WReO6 (P4/mmm), at 2.5 GPa by GGA-PBE -> volume 13.7 Å3/atom